DFT results

## Nb2Rh5 (Cmmm), (151) surface
r²SCAN results
electron work function: 4.74 eV

## (30-1) monoclinic Li5Mg2Ag5 surface (#12)
r²SCAN results
electron work function: 3.58 eV

## Sr2LaN2 (R-3m), (01-18) surface
r²SCAN results
electron work function: 2.24 eV

## (010) orthorhombic Zr3AlC surface (#63)
r²SCAN results
electron work function: 3.82 eV